## migration of the C atom from a deeper site toward the Si-terminated (011) surface of PtSi, axes b < a < c, 1.3 C atoms/nm², from its most stable site 2.37 to 4.73 Å deep to that up to 2.37 Å deep
BEEF-vdW + harmonic transition-state theory on rescaled rev-vdW-DF2 geometries and vibrations results
remark: not checked against measurements
decadic logarithm of the 200 °C rate coefficient in s⁻¹: 6.2
decadic logarithm of the 300 °C rate coefficient in s⁻¹: 7.5
decadic logarithm of the 400 °C rate coefficient in s⁻¹: 8.3